Relaxed structures from a DFT study of the etch step (*GeH)(*Si)2Si(OH) + H2O(g) + H2O(g) → (*Si)2Si(OH)2 + *GeH2 + H2O(g) (H2O breaking the Si-Ge dimer bond, with a second H2O as the proton's relay) on Si0.5Ge0.5(100)-(2×1), with one H on each dimer atom

They can include metastable forms, forms that only their symmetry keeps from distorting, and reference structures, such as a clean host or a free molecule. Many lattices were held, and may come from another functional. Learned potentials proposed many of the starting structures, and made any amorphous part.

A slab (28 Ge, 28 H, 3 O and 28 Si atoms), relaxed in r2SCAN+rVV10 with the first 32 atoms held:
87
Lattice="11.0667 0 0 0 11.0667 0 0 0 27.5" pbc="T T F"
H 3.598 0.842 6.015
H 9.121 0.841 6.005
H 4.704 1.916 6.021
H 10.257 1.954 6.036
H 0.807 3.582 6.037
H 6.372 3.599 6.017
H 1.93 4.685 6.029
H 7.483 4.721 6.046
H 9.133 6.326 6.044
H 3.584 6.371 6
H 4.724 7.489 6.036
H 10.237 7.505 6.044
H 0.831 9.102 6.049
H 6.342 9.119 6.042
H 1.928 10.234 6.017
H 7.467 10.225 6.018
Ge 2.767 0 6.959
Ge 8.3 0 6.959
Si 0 2.767 6.959
Ge 5.533 2.767 6.959
Ge 2.767 5.533 6.959
Si 8.3 5.533 6.959
Si 0 8.3 6.959
Si 5.533 8.3 6.959
Si 1.383 1.383 8.343
Ge 6.917 1.383 8.343
Si 4.15 4.15 8.343
Ge 9.683 4.15 8.343
Si 1.383 6.917 8.343
Si 6.917 6.917 8.343
Ge 4.15 9.683 8.343
Ge 9.683 9.683 8.343
Si 2.73 2.787 9.673
Si 0.047 5.533 9.703
Ge 5.524 5.54 9.724
Si 8.283 8.292 9.687
Si 5.539 11.051 9.719
Ge 11.063 0.044 9.769
Ge 8.33 2.741 9.789
Ge 2.753 8.277 9.751
Ge 4.088 1.349 11.032
Ge 9.702 6.933 11.043
Si 1.368 4.13 11.085
Si 6.927 4.168 11.057
Si 1.39 9.696 11.074
Ge 6.921 9.664 11.127
Si 9.71 1.398 11.235
Ge 4.155 6.92 11.24
Si 8.271 5.557 12.347
Ge 5.523 2.774 12.363
Si 2.723 11.007 12.433
Si 0.036 2.804 12.531
Ge 0.034 8.363 12.477
Ge 2.69 5.468 12.599
Si 5.574 8.33 12.606
Ge 8.321 11.044 12.626
Si 1.419 1.348 13.803
Ge 9.635 4.264 13.827
Si 6.989 6.853 13.83
Ge 6.816 1.435 13.929
Ge 4.211 4.081 13.939
Si 4.126 9.738 13.857
Ge 1.305 6.934 14.004
Si 9.739 9.632 13.974
Si 4.987 0.455 15.124
Ge 3.246 2.184 15.146
Ge 7.747 3.356 15.12
Si 6.047 5.103 15.092
Si 11.058 0.091 15.192
Si 10.511 6.024 15.202
Ge 8.781 7.761 15.161
Ge 3.063 8.091 15.224
H 4.154 7.004 15.34
H 9.74 1.86 15.807
O 10.165 1.072 16.164
O 0.909 10.294 16.274
H 5.338 0.063 16.521
H 5.749 5.477 16.504
H 2.814 2.518 16.595
H 8.156 3.031 16.581
H 10.789 5.469 16.551
H 8.294 8.127 16.582
H 2.755 8.512 16.656
H 1.48 10.823 16.845
H 0.379 8.796 17.151
O 0.175 7.905 17.484
H 10.468 8.012 18.046

A slab (28 Ge, 28 H, 3 O and 28 Si atoms), relaxed in r2SCAN+rVV10 with the first 32 atoms held:
87
Lattice="11.0667 0 0 0 11.0667 0 0 0 27.5" pbc="T T F"
H 3.598 0.842 6.015
H 9.121 0.841 6.005
H 4.704 1.916 6.021
H 10.257 1.954 6.036
H 0.807 3.582 6.037
H 6.372 3.599 6.017
H 1.93 4.685 6.029
H 7.483 4.721 6.046
H 9.133 6.326 6.044
H 3.584 6.371 6
H 4.724 7.489 6.036
H 10.237 7.505 6.044
H 0.831 9.102 6.049
H 6.342 9.119 6.042
H 1.928 10.234 6.017
H 7.467 10.225 6.018
Ge 2.767 0 6.959
Ge 8.3 0 6.959
Si 0 2.767 6.959
Ge 5.533 2.767 6.959
Ge 2.767 5.533 6.959
Si 8.3 5.533 6.959
Si 0 8.3 6.959
Si 5.533 8.3 6.959
Si 1.383 1.383 8.343
Ge 6.917 1.383 8.343
Si 4.15 4.15 8.343
Ge 9.683 4.15 8.343
Si 1.383 6.917 8.343
Si 6.917 6.917 8.343
Ge 4.15 9.683 8.343
Ge 9.683 9.683 8.343
Si 2.722 2.806 9.673
Si 0.053 5.514 9.706
Ge 5.532 5.535 9.725
Ge 2.754 8.281 9.746
Si 8.256 8.301 9.689
Si 5.548 11.046 9.72
Ge 11.065 0.046 9.766
Ge 8.335 2.74 9.791
Ge 4.109 1.38 10.993
Ge 9.666 6.903 10.993
Si 1.364 4.121 11.132
Si 6.937 4.166 11.064
Si 1.398 9.704 11.066
Si 9.717 1.399 11.24
Ge 4.163 6.923 11.229
Ge 6.908 9.666 11.175
Ge 5.539 2.772 12.365
Si 8.279 5.543 12.365
Ge 11.052 8.332 12.377
Si 2.762 11.051 12.378
Si 0.041 2.76 12.587
Ge 2.725 5.487 12.609
Ge 8.343 11.056 12.649
Si 5.543 8.305 12.653
Si 1.437 1.272 13.844
Ge 6.828 1.436 13.945
Ge 4.231 4.084 13.941
Ge 9.632 4.234 13.861
Si 6.992 6.837 13.853
Ge 1.286 6.973 13.928
Si 9.78 9.611 13.939
Si 4.087 9.768 13.852
Si 4.992 0.453 15.125
Ge 3.258 2.183 15.13
Si 6.067 5.078 15.12
Si 10.525 6.047 15.148
Ge 8.797 7.781 15.14
Ge 2.254 8.874 15.107
Si 0.479 10.594 15.142
Ge 7.778 3.32 15.179
H 5.331 0.05 16.522
H 5.712 5.493 16.512
H 10.87 5.649 16.544
H 2.654 8.466 16.548
H 2.852 2.58 16.576
H 8.183 2.981 16.631
H 8.361 8.146 16.576
O 0.032 10.98 16.664
H 0.763 0.103 17.305
H 3.904 9.01 17.848
H 2.577 1.198 17.958
O 2.097 0.43 18.289
H 2.78 10.816 18.459
O 4.045 9.569 18.625
H 3.982 8.973 19.378

A slab (28 Ge, 28 H, 3 O and 28 Si atoms), relaxed in r2SCAN+rVV10 with the first 32 atoms held:
87
Lattice="11.0667 0 0 0 11.0667 0 0 0 27.5" pbc="T T F"
H 3.598 0.842 6.015
H 9.121 0.841 6.005
H 4.704 1.916 6.021
H 10.257 1.954 6.036
H 0.807 3.582 6.037
H 6.372 3.599 6.017
H 1.93 4.685 6.029
H 7.483 4.721 6.046
H 9.133 6.326 6.044
H 3.584 6.371 6
H 4.724 7.489 6.036
H 10.237 7.505 6.044
H 0.831 9.102 6.049
H 6.342 9.119 6.042
H 1.928 10.234 6.017
H 7.467 10.225 6.018
Ge 2.767 0 6.959
Ge 8.3 0 6.959
Si 0 2.767 6.959
Ge 5.533 2.767 6.959
Ge 2.767 5.533 6.959
Si 8.3 5.533 6.959
Si 0 8.3 6.959
Si 5.533 8.3 6.959
Si 1.383 1.383 8.343
Ge 6.917 1.383 8.343
Si 4.15 4.15 8.343
Ge 9.683 4.15 8.343
Si 1.383 6.917 8.343
Si 6.917 6.917 8.343
Ge 4.15 9.683 8.343
Ge 9.683 9.683 8.343
Si 2.722 2.807 9.673
Si 0.053 5.514 9.705
Ge 5.534 5.534 9.726
Ge 2.755 8.28 9.745
Si 8.256 8.301 9.689
Si 5.547 11.047 9.719
Ge 11.065 0.046 9.765
Ge 8.336 2.739 9.791
Ge 4.109 1.381 10.993
Ge 9.665 6.903 10.993
Si 1.364 4.121 11.133
Si 6.938 4.164 11.066
Si 1.398 9.703 11.064
Si 9.717 1.398 11.24
Ge 4.163 6.92 11.229
Ge 6.907 9.666 11.174
Ge 5.539 2.77 12.368
Si 8.28 5.542 12.367
Ge 11.053 8.33 12.374
Si 2.762 11.051 12.376
Si 0.041 2.761 12.587
Ge 2.725 5.485 12.611
Ge 8.342 11.055 12.648
Si 5.544 8.303 12.651
Si 1.437 1.271 13.842
Si 4.088 9.768 13.846
Ge 6.829 1.435 13.948
Ge 4.23 4.081 13.944
Ge 9.633 4.233 13.863
Si 6.992 6.835 13.855
Ge 1.287 6.975 13.929
Si 9.78 9.608 13.933
Si 4.99 0.45 15.124
Ge 3.256 2.18 15.134
Si 6.066 5.078 15.123
Si 10.527 6.047 15.148
Ge 8.799 7.779 15.139
Ge 2.256 8.879 15.107
Si 0.471 10.6 15.14
Ge 7.778 3.321 15.181
H 5.327 0.039 16.521
H 5.711 5.493 16.513
H 10.875 5.652 16.545
H 2.708 8.46 16.532
H 2.847 2.574 16.579
H 8.184 2.98 16.632
H 8.37 8.146 16.576
O 11.053 11.002 16.645
H 0.676 0.237 17.293
H 2.579 1.173 18.043
H 2.859 8.766 18.307
O 1.875 0.613 18.387
H 2.302 10.859 18.713
O 2.833 9.225 19.16
H 2.155 8.765 19.666

A slab (28 Ge, 28 H, 3 O and 28 Si atoms), relaxed in r2SCAN+rVV10 with the first 32 atoms held:
87
Lattice="11.0667 0 0 0 11.0667 0 0 0 27.5" pbc="T T F"
H 3.598 0.842 6.015
H 9.121 0.841 6.005
H 4.704 1.916 6.021
H 10.257 1.954 6.036
H 0.807 3.582 6.037
H 6.372 3.599 6.017
H 1.93 4.685 6.029
H 7.483 4.721 6.046
H 9.133 6.326 6.044
H 3.584 6.371 6
H 4.724 7.489 6.036
H 10.237 7.505 6.044
H 0.831 9.102 6.049
H 6.342 9.119 6.042
H 1.928 10.234 6.017
H 7.467 10.225 6.018
Ge 2.767 0 6.959
Ge 8.3 0 6.959
Si 0 2.767 6.959
Ge 5.533 2.767 6.959
Ge 2.767 5.533 6.959
Si 8.3 5.533 6.959
Si 0 8.3 6.959
Si 5.533 8.3 6.959
Si 1.383 1.383 8.343
Ge 6.917 1.383 8.343
Si 4.15 4.15 8.343
Ge 9.683 4.15 8.343
Si 1.383 6.917 8.343
Si 6.917 6.917 8.343
Ge 4.15 9.683 8.343
Ge 9.683 9.683 8.343
Si 2.722 2.804 9.673
Si 0.053 5.512 9.705
Ge 5.532 5.538 9.723
Ge 2.754 8.282 9.747
Si 8.252 8.303 9.686
Si 5.545 11.048 9.72
Ge 0.002 0.046 9.766
Ge 8.336 2.74 9.792
Ge 4.108 1.379 10.997
Ge 9.662 6.903 10.985
Si 1.367 4.119 11.132
Si 6.934 4.167 11.06
Si 1.403 9.708 11.071
Si 9.723 1.399 11.238
Ge 4.161 6.924 11.23
Ge 6.904 9.667 11.174
Ge 5.529 2.783 12.362
Si 8.279 5.543 12.36
Ge 11.049 8.33 12.365
Si 2.773 11.046 12.394
Si 0.049 2.755 12.591
Ge 2.727 5.483 12.607
Ge 8.341 11.061 12.639
Si 5.538 8.31 12.658
Si 6.99 6.835 13.847
Si 1.464 1.284 13.861
Ge 6.813 1.431 13.922
Ge 9.632 4.232 13.855
Ge 1.283 6.974 13.91
Si 9.779 9.615 13.928
Si 4.094 9.769 13.885
Ge 4.213 4.071 13.953
Si 6.058 5.078 15.111
Si 10.531 6.042 15.138
Ge 8.802 7.776 15.127
Ge 2.264 8.84 15.126
Si 0.522 10.565 15.104
Si 5.003 0.466 15.15
Ge 3.267 2.185 15.192
Ge 7.767 3.315 15.154
H 5.48 0.086 16.508
H 5.723 5.497 16.507
H 10.873 5.644 16.535
H 2.841 2.594 16.612
H 8.177 2.972 16.609
H 8.361 8.146 16.566
H 2.595 8.405 16.562
O 0.211 10.91 16.711
H 10.623 0.524 16.893
O 3.007 11.027 17.499
H 5.612 9.108 17.63
H 2.063 10.866 17.626
H 3.473 10.238 17.823
H 4.641 7.957 17.874
O 4.833 8.862 18.141

A slab (28 Ge, 26 H, 2 O and 28 Si atoms), relaxed in r2SCAN+rVV10 with the first 32 atoms held:
84
Lattice="11.0667 0 0 0 11.0667 0 0 0 27.5" pbc="T T F"
H 3.598 0.842 6.015
H 9.121 0.841 6.005
H 4.704 1.916 6.021
H 10.257 1.954 6.036
H 0.807 3.582 6.037
H 6.372 3.599 6.017
H 1.93 4.685 6.029
H 7.483 4.721 6.046
H 9.133 6.326 6.044
H 3.584 6.371 6
H 4.724 7.489 6.036
H 10.237 7.505 6.044
H 0.831 9.102 6.049
H 6.342 9.119 6.042
H 1.928 10.234 6.017
H 7.467 10.225 6.018
Ge 2.767 0 6.959
Ge 8.3 0 6.959
Si 0 2.767 6.959
Ge 5.533 2.767 6.959
Ge 2.767 5.533 6.959
Si 8.3 5.533 6.959
Si 0 8.3 6.959
Si 5.533 8.3 6.959
Si 1.383 1.383 8.343
Ge 6.917 1.383 8.343
Si 4.15 4.15 8.343
Ge 9.683 4.15 8.343
Si 1.383 6.917 8.343
Si 6.917 6.917 8.343
Ge 4.15 9.683 8.343
Ge 9.683 9.683 8.343
Si 2.73 2.787 9.675
Si 0.048 5.528 9.704
Ge 5.532 5.535 9.724
Ge 2.756 8.276 9.747
Si 8.279 8.292 9.687
Si 5.534 11.053 9.718
Ge 11.061 0.05 9.766
Ge 8.331 2.743 9.791
Ge 4.092 1.355 11.036
Ge 9.696 6.925 11.036
Si 1.36 4.116 11.092
Si 6.934 4.168 11.067
Si 1.396 9.704 11.061
Ge 6.918 9.67 11.127
Si 9.712 1.403 11.24
Ge 4.162 6.917 11.233
Ge 5.528 2.775 12.373
Si 8.283 5.549 12.366
Ge 0.025 8.375 12.442
Si 2.723 11.011 12.431
Si 0.042 2.787 12.559
Ge 2.71 5.45 12.581
Si 5.58 8.321 12.606
Ge 8.318 11.05 12.621
Si 1.427 1.322 13.836
Si 6.989 6.845 13.839
Si 4.142 9.75 13.843
Ge 6.826 1.439 13.939
Ge 4.211 4.076 13.949
Ge 9.63 4.237 13.86
Ge 1.304 6.93 13.934
Si 9.746 9.64 13.949
Si 4.995 0.458 15.129
Si 6.052 5.09 15.099
Ge 8.789 7.781 15.139
Si 11.009 0.112 15.219
Ge 3.249 2.18 15.163
Ge 7.76 3.34 15.159
Si 10.519 6.045 15.159
Ge 2.984 8.156 15.192
H 4.027 7.125 15.657
O 9.993 1.278 15.796
H 5.348 0.043 16.519
H 5.725 5.493 16.498
H 2.46 8.731 16.527
H 1.225 9.802 16.516
H 2.834 2.523 16.611
H 8.104 3.055 16.639
H 10.857 5.649 16.557
H 8.35 8.135 16.578
O 0.611 10.547 16.578
H 9.618 1.115 16.668

A slab (28 Ge, 26 H, 2 O and 28 Si atoms), relaxed in r2SCAN+rVV10 with the first 32 atoms held:
84
Lattice="11.0667 0 0 0 11.0667 0 0 0 27.5" pbc="T T F"
H 3.598 0.842 6.015
H 9.121 0.841 6.005
H 4.704 1.916 6.021
H 10.257 1.954 6.036
H 0.807 3.582 6.037
H 6.372 3.599 6.017
H 1.93 4.685 6.029
H 7.483 4.721 6.046
H 9.133 6.326 6.044
H 3.584 6.371 6
H 4.724 7.489 6.036
H 10.237 7.505 6.044
H 0.831 9.102 6.049
H 6.342 9.119 6.042
H 1.928 10.234 6.017
H 7.467 10.225 6.018
Ge 2.767 0 6.959
Ge 8.3 0 6.959
Si 0 2.767 6.959
Ge 5.533 2.767 6.959
Ge 2.767 5.533 6.959
Si 8.3 5.533 6.959
Si 0 8.3 6.959
Si 5.533 8.3 6.959
Si 1.383 1.383 8.343
Ge 6.917 1.383 8.343
Si 4.15 4.15 8.343
Ge 9.683 4.15 8.343
Si 1.383 6.917 8.343
Si 6.917 6.917 8.343
Ge 4.15 9.683 8.343
Ge 9.683 9.683 8.343
Si 2.732 2.784 9.676
Si 0.049 5.528 9.703
Ge 5.528 5.539 9.725
Ge 2.756 8.277 9.749
Si 8.281 8.291 9.687
Si 5.534 11.051 9.718
Ge 11.062 0.048 9.767
Ge 8.33 2.744 9.788
Ge 4.09 1.346 11.04
Ge 9.702 6.928 11.038
Si 1.367 4.121 11.088
Si 6.933 4.169 11.063
Si 1.398 9.705 11.065
Ge 6.911 9.662 11.123
Si 9.709 1.403 11.234
Ge 4.16 6.919 11.239
Ge 5.523 2.779 12.366
Si 8.281 5.553 12.359
Si 2.721 11.007 12.447
Si 0.042 2.793 12.545
Ge 0.032 8.375 12.451
Ge 2.7 5.46 12.589
Si 5.57 8.328 12.615
Ge 8.309 11.048 12.607
Si 1.415 1.336 13.828
Ge 9.637 4.246 13.846
Si 6.988 6.845 13.837
Ge 6.811 1.43 13.927
Ge 4.204 4.072 13.948
Si 9.733 9.646 13.939
Si 4.125 9.737 13.874
Ge 1.314 6.948 13.962
Si 4.984 0.458 15.136
Ge 7.754 3.346 15.132
Si 6.044 5.091 15.099
Ge 8.787 7.782 15.135
Si 0.007 0.044 15.208
Ge 3.239 2.18 15.163
Si 10.52 6.048 15.158
Ge 3.059 8.08 15.225
H 4.139 6.977 15.323
H 9.316 1.32 15.932
O 10.151 0.943 16.232
O 1.071 10.324 16.187
H 5.354 0.067 16.528
H 5.75 5.465 16.512
H 2.823 2.531 16.608
H 8.156 3.004 16.592
H 10.837 5.641 16.558
H 8.347 8.136 16.574
H 2.733 8.445 16.67
H 0.712 9.914 16.98

A slab (28 Ge, 26 H, 2 O and 28 Si atoms), relaxed in r2SCAN+rVV10 with the first 32 atoms held:
84
Lattice="11.0667 0 0 0 11.0667 0 0 0 27.5" pbc="T T F"
H 3.598 0.842 6.015
H 9.121 0.841 6.005
H 4.704 1.916 6.021
H 10.257 1.954 6.036
H 0.807 3.582 6.037
H 6.372 3.599 6.017
H 1.93 4.685 6.029
H 7.483 4.721 6.046
H 9.133 6.326 6.044
H 3.584 6.371 6
H 4.724 7.489 6.036
H 10.237 7.505 6.044
H 0.831 9.102 6.049
H 6.342 9.119 6.042
H 1.928 10.234 6.017
H 7.467 10.225 6.018
Ge 2.767 0 6.959
Ge 8.3 0 6.959
Si 0 2.767 6.959
Ge 5.533 2.767 6.959
Ge 2.767 5.533 6.959
Si 8.3 5.533 6.959
Si 0 8.3 6.959
Si 5.533 8.3 6.959
Si 1.383 1.383 8.343
Ge 6.917 1.383 8.343
Si 4.15 4.15 8.343
Ge 9.683 4.15 8.343
Si 1.383 6.917 8.343
Si 6.917 6.917 8.343
Ge 4.15 9.683 8.343
Ge 9.683 9.683 8.343
Si 2.731 2.785 9.675
Si 0.049 5.528 9.703
Ge 5.529 5.537 9.725
Ge 2.756 8.276 9.749
Si 8.282 8.291 9.687
Si 5.534 11.052 9.717
Ge 11.062 0.048 9.766
Ge 8.331 2.742 9.788
Ge 4.087 1.347 11.038
Ge 9.703 6.928 11.039
Si 1.368 4.123 11.09
Si 6.932 4.166 11.062
Si 1.396 9.703 11.064
Ge 6.913 9.664 11.122
Si 9.711 1.403 11.235
Ge 4.159 6.918 11.238
Ge 5.523 2.774 12.366
Si 8.278 5.553 12.357
Si 2.72 11.006 12.442
Si 0.045 2.792 12.546
Ge 0.032 8.375 12.455
Ge 2.696 5.464 12.593
Si 5.574 8.326 12.609
Ge 8.311 11.049 12.608
Si 1.409 1.323 13.832
Ge 9.636 4.25 13.844
Si 6.989 6.847 13.836
Ge 6.816 1.43 13.926
Ge 4.207 4.074 13.944
Si 9.727 9.642 13.94
Si 4.127 9.735 13.864
Ge 1.313 6.95 13.971
Si 4.99 0.451 15.127
Ge 7.747 3.341 15.132
Si 6.047 5.093 15.098
Ge 8.782 7.784 15.142
Si 11.056 0.032 15.215
Ge 3.244 2.173 15.151
Si 10.515 6.052 15.162
Ge 3.065 8.081 15.223
H 4.153 6.987 15.319
H 9.806 1.822 15.906
O 10.2 1.004 16.229
O 0.862 10.118 16.209
H 5.349 0.059 16.521
H 5.748 5.467 16.509
H 2.831 2.516 16.602
H 8.157 3.007 16.591
H 10.831 5.635 16.559
H 8.336 8.14 16.576
H 2.755 8.463 16.668
H 1.315 10.54 16.946

A slab (28 Ge, 28 H, 3 O and 28 Si atoms), relaxed in r2SCAN+rVV10 with the first 32 atoms held:
87
Lattice="11.0667 0 0 0 11.0667 0 0 0 27.5" pbc="T T F"
H 3.598 0.842 6.015
H 9.121 0.841 6.005
H 4.704 1.916 6.021
H 10.257 1.954 6.036
H 0.807 3.582 6.037
H 6.372 3.599 6.017
H 1.93 4.685 6.029
H 7.483 4.721 6.046
H 9.133 6.326 6.044
H 3.584 6.371 6
H 4.724 7.489 6.036
H 10.237 7.505 6.044
H 0.831 9.102 6.049
H 6.342 9.119 6.042
H 1.928 10.234 6.017
H 7.467 10.225 6.018
Ge 2.767 0 6.959
Ge 8.3 0 6.959
Si 0 2.767 6.959
Ge 5.533 2.767 6.959
Ge 2.767 5.533 6.959
Si 8.3 5.533 6.959
Si 0 8.3 6.959
Si 5.533 8.3 6.959
Si 1.383 1.383 8.343
Ge 6.917 1.383 8.343
Si 4.15 4.15 8.343
Ge 9.683 4.15 8.343
Si 1.383 6.917 8.343
Si 6.917 6.917 8.343
Ge 4.15 9.683 8.343
Ge 9.683 9.683 8.343
Si 2.72 2.813 9.671
Si 0.052 5.518 9.706
Ge 5.53 5.534 9.724
Ge 2.752 8.278 9.747
Si 8.261 8.301 9.689
Si 5.551 11.047 9.718
Ge 11.065 0.043 9.766
Ge 8.333 2.738 9.793
Ge 4.113 1.389 10.982
Ge 9.67 6.907 11.002
Si 1.365 4.129 11.134
Si 6.933 4.165 11.065
Si 1.393 9.696 11.069
Si 9.715 1.393 11.24
Ge 4.157 6.917 11.231
Ge 6.912 9.665 11.172
Ge 5.534 2.772 12.372
Si 8.273 5.546 12.36
Ge 11.058 8.325 12.405
Si 2.771 11.052 12.352
Si 0.034 2.768 12.576
Ge 2.718 5.489 12.63
Si 5.547 8.3 12.639
Ge 8.347 11.049 12.657
Si 1.448 1.282 13.808
Ge 9.636 4.246 13.85
Si 6.99 6.84 13.849
Si 4.095 9.771 13.817
Ge 6.831 1.436 13.945
Ge 4.222 4.075 13.958
Ge 1.291 6.974 13.979
Si 9.771 9.598 13.967
Si 4.996 0.439 15.112
Ge 3.255 2.158 15.142
Si 6.065 5.081 15.119
Ge 2.288 8.895 15.113
Si 0.515 10.597 15.088
Ge 7.782 3.328 15.166
Si 10.505 6.046 15.17
Ge 8.777 7.769 15.173
H 5.328 0.021 16.506
H 5.719 5.495 16.513
H 10.818 5.56 16.546
H 2.812 2.489 16.593
H 8.196 2.988 16.616
H 8.293 8.126 16.589
H 2.763 8.637 16.557
O 0.12 11.056 16.647
H 0.659 0.696 17.018
O 11.023 8.227 17.374
H 1.702 5.721 17.464
H 2.874 6.685 17.605
H 0.068 9.167 17.568
H 0.721 7.765 17.759
O 2.067 6.397 18.046

A slab (28 Ge, 28 H, 3 O and 28 Si atoms), relaxed in r2SCAN+rVV10 with the first 32 atoms held:
87
Lattice="11.0667 0 0 0 11.0667 0 0 0 27.5" pbc="T T F"
H 3.598 0.842 6.015
H 9.121 0.841 6.005
H 4.704 1.916 6.021
H 10.257 1.954 6.036
H 0.807 3.582 6.037
H 6.372 3.599 6.017
H 1.93 4.685 6.029
H 7.483 4.721 6.046
H 9.133 6.326 6.044
H 3.584 6.371 6
H 4.724 7.489 6.036
H 10.237 7.505 6.044
H 0.831 9.102 6.049
H 6.342 9.119 6.042
H 1.928 10.234 6.017
H 7.467 10.225 6.018
Ge 2.767 0 6.959
Ge 8.3 0 6.959
Si 0 2.767 6.959
Ge 5.533 2.767 6.959
Ge 2.767 5.533 6.959
Si 8.3 5.533 6.959
Si 0 8.3 6.959
Si 5.533 8.3 6.959
Si 1.383 1.383 8.343
Ge 6.917 1.383 8.343
Si 4.15 4.15 8.343
Ge 9.683 4.15 8.343
Si 1.383 6.917 8.343
Si 6.917 6.917 8.343
Ge 4.15 9.683 8.343
Ge 9.683 9.683 8.343
Si 2.73 2.787 9.673
Si 0.047 5.533 9.703
Ge 5.524 5.54 9.724
Si 8.283 8.292 9.687
Si 5.538 11.051 9.719
Ge 11.063 0.044 9.768
Ge 8.33 2.741 9.789
Ge 2.753 8.278 9.751
Ge 4.087 1.348 11.033
Ge 9.702 6.933 11.042
Si 1.367 4.129 11.085
Si 6.927 4.168 11.056
Si 1.39 9.696 11.074
Ge 6.921 9.664 11.127
Si 9.711 1.398 11.235
Ge 4.155 6.919 11.24
Si 8.271 5.558 12.347
Ge 5.523 2.774 12.362
Si 2.721 11.007 12.436
Si 0.036 2.804 12.531
Ge 0.034 8.363 12.476
Ge 2.69 5.468 12.599
Si 5.574 8.329 12.606
Ge 8.321 11.044 12.624
Si 1.415 1.348 13.807
Ge 9.636 4.265 13.824
Si 6.99 6.852 13.831
Ge 6.816 1.434 13.927
Ge 4.211 4.08 13.939
Si 4.125 9.737 13.858
Ge 1.305 6.933 14.003
Si 9.739 9.631 13.973
Si 4.987 0.454 15.124
Ge 3.246 2.183 15.147
Ge 7.75 3.356 15.116
Si 6.048 5.101 15.092
Si 11.058 0.086 15.196
Si 10.511 6.023 15.201
Ge 8.783 7.76 15.161
Ge 3.065 8.086 15.224
H 4.156 6.998 15.331
H 9.662 1.789 15.842
O 10.172 1.049 16.19
O 0.926 10.286 16.262
H 5.341 0.064 16.52
H 5.751 5.473 16.505
H 2.819 2.519 16.597
H 8.162 3.026 16.576
H 10.792 5.474 16.551
H 8.297 8.126 16.583
H 2.762 8.5 16.66
H 1.505 10.811 16.827
H 0.385 8.802 17.153
O 0.171 7.918 17.501
H 10.454 8.042 18.045

A slab (28 Ge, 28 H, 3 O and 28 Si atoms), relaxed in r2SCAN+rVV10 with the first 32 atoms held:
87
Lattice="11.0667 0 0 0 11.0667 0 0 0 27.5" pbc="T T F"
H 3.598 0.842 6.015
H 9.121 0.841 6.005
H 4.704 1.916 6.021
H 10.257 1.954 6.036
H 0.807 3.582 6.037
H 6.372 3.599 6.017
H 1.93 4.685 6.029
H 7.483 4.721 6.046
H 9.133 6.326 6.044
H 3.584 6.371 6
H 4.724 7.489 6.036
H 10.237 7.505 6.044
H 0.831 9.102 6.049
H 6.342 9.119 6.042
H 1.928 10.234 6.017
H 7.467 10.225 6.018
Ge 2.767 0 6.959
Ge 8.3 0 6.959
Si 0 2.767 6.959
Ge 5.533 2.767 6.959
Ge 2.767 5.533 6.959
Si 8.3 5.533 6.959
Si 0 8.3 6.959
Si 5.533 8.3 6.959
Si 1.383 1.383 8.343
Ge 6.917 1.383 8.343
Si 4.15 4.15 8.343
Ge 9.683 4.15 8.343
Si 1.383 6.917 8.343
Si 6.917 6.917 8.343
Ge 4.15 9.683 8.343
Ge 9.683 9.683 8.343
Si 2.723 2.807 9.673
Si 0.054 5.513 9.705
Ge 5.534 5.533 9.727
Ge 2.756 8.278 9.746
Si 8.257 8.301 9.688
Si 5.547 11.047 9.718
Ge 11.065 0.047 9.765
Ge 8.333 2.741 9.792
Ge 4.112 1.383 10.992
Ge 9.666 6.9 10.992
Si 1.367 4.125 11.134
Si 6.934 4.163 11.072
Si 1.4 9.704 11.061
Si 9.717 1.401 11.237
Ge 4.164 6.918 11.232
Ge 6.905 9.664 11.172
Ge 5.532 2.773 12.378
Si 8.281 5.542 12.368
Ge 11.057 8.327 12.369
Si 2.769 11.049 12.371
Si 0.044 2.763 12.583
Ge 2.729 5.483 12.621
Ge 8.336 11.06 12.641
Si 5.542 8.304 12.654
Si 1.453 1.281 13.83
Ge 6.823 1.43 13.947
Ge 9.634 4.23 13.864
Si 6.987 6.831 13.855
Ge 1.298 6.987 13.93
Si 9.777 9.611 13.917
Si 4.085 9.767 13.85
Ge 4.22 4.069 13.967
Si 4.992 0.442 15.133
Si 6.066 5.072 15.129
Si 10.532 6.053 15.136
Ge 8.8 7.782 15.127
Ge 2.267 8.878 15.129
Si 0.49 10.596 15.09
Ge 3.254 2.163 15.166
Ge 7.779 3.313 15.179
H 5.349 0.027 16.521
H 5.726 5.489 16.522
H 10.872 5.675 16.544
H 2.819 2.51 16.609
H 8.19 2.97 16.629
H 8.381 8.155 16.569
H 2.673 8.509 16.567
O 0.014 11.005 16.622
H 0.757 0.106 17.253
H 10.779 9.355 17.741
H 0.116 7.899 18.047
O 0.108 8.785 18.423
O 2.023 10.762 18.365
H 1.569 9.923 18.589
H 2.126 0.17 19.194
